Formula, Symmetry, Theory, Result
Ag2TiO3, C2/c, r2SCAN, Bader volume averaged over Ag sites 18.7 Å^3; Bader volume averaged over Ti sites 7.0 Å^3; Bader volume averaged over O sites 11.9 Å^3
MgMnCu4In2, P4/mmm, r2SCAN, Bader volume averaged over Mg sites 5.7 Å^3; Bader volume averaged over Mn sites 12.7 Å^3; Bader volume averaged over Cu sites 16.1 Å^3; Bader volume averaged over In sites 19.3 Å^3
Tl4Y3NpS8, R-3m, r²SCAN+rVV10, Bader volume averaged over Tl sites 29.6 Å^3; Bader volume averaged over Y sites 14.6 Å^3; Bader volume averaged over Np sites 20.7 Å^3; Bader volume averaged over S sites 29.3 Å^3
KSrGeCl5, C2/c, r²SCAN+rVV10, Bader volume averaged over K sites 21.9 Å^3; Bader volume averaged over Sr sites 19.0 Å^3; Bader volume averaged over Ge sites 19.3 Å^3; Bader volume averaged over Cl sites 34.6 Å^3
Sc3RhAl3Si2, P-62m, r2SCAN, Bader volume averaged over Sc sites 11.3 Å^3; Bader volume averaged over Rh sites 32.9 Å^3; Bader volume averaged over Al sites 9.1 Å^3; Bader volume averaged over Si sites 29.2 Å^3
ScZr2InB, P4/mmm, r2SCAN, Bader volume averaged over Sc sites 12.0 Å^3; Bader volume averaged over Zr sites 17.1 Å^3; Bader volume averaged over In sites 36.3 Å^3; Bader volume averaged over B sites 18.5 Å^3
SrAg2FeF8, P2/m, r²SCAN+U, Bader volume averaged over Ag sites 17.3 Å^3; Bader volume averaged over Sr sites 16.9 Å^3; Bader volume averaged over Fe sites 7.4 Å^3; Bader volume averaged over F sites 13.9 Å^3
ScMg2Ag6, C2/c, r2SCAN, Bader volume averaged over Sc sites 11.5 Å^3; Bader volume averaged over Mg sites 6.3 Å^3; Bader volume averaged over Ag sites 23.1 Å^3